[GW (G₀W₀@PBE)] Sc2Ni2SnTe (space group R3m), at 3 GPa: theoretical band gap Eg = 0.5 eV
[PBE] AlAs₂Ga₂P (space group P3m1), +2.4% strain applied along the [0001] axis: theoretical band gap Eg = 0.7 eV
[PBEsol] Co₃Ge₂PtSi₂ (space group Pm), -1% strain applied along the [001] axis: theoretical band gap Eg = 0.0 eV
[PBE+U] Pb₃STe₂ (space group P3̄m1): theoretical band gap Eg = 0.7 eV
[LDA] AlCuSe₄Si (space group I4̄), biaxially strained by +3% in the (001) plane, cell otherwise fixed: theoretical band gap Eg = 1.6 eV
[PBEsol] holmium antimonide (HoSb) (space group Fm3̄m): theoretical band gap Eg = 0.0 eV
[HSE06] TiSi3O8 (space group P3m1), +2.4% uniaxial strain along [1-100]: theoretical band gap Eg = 6.0 eV
[LDA] CdMg (space group Pmma): theoretical band gap Eg = 0.0 eV
[r2SCAN] O₆Pb₂SnZr (space group I4mm): theoretical band gap Eg = 2.8 eV
[PBE] HgTe₄Zn₃ (space group P3m1), under biaxial strain of -1.5% in the (112̄0) plane: theoretical band gap Eg = 0.5 eV
[PBEsol] Ge₂PbV (space group P3m1) (remark: doubtful): theoretical band gap Eg = 0.0 eV
[LDA] CoFeNi₂ (space group Cmmm): theoretical band gap Eg = 0.0 eV
[GW (G₀W₀@PBE)] calcium hafnium sulfide (CaHfS₃) (space group P3m1): theoretical band gap Eg = 2.2 eV
[MS2] S₆SnSrTi₂ (space group P4/mmm), pressure: 6 GPa: theoretical band gap Eg = 0.0 eV
[PBE] GeSi₅W₃ (space group Imm2), under biaxial strain of +0.8% in the (001) plane: theoretical band gap Eg = 0.0 eV
[r2SCAN] alpha-cristobalite germanium dioxide (space group P4₁2₁2): theoretical band gap Eg = 4.2 eV [observed: GeO2 (rutile, P42/mnm): band gap = 4.68 eV]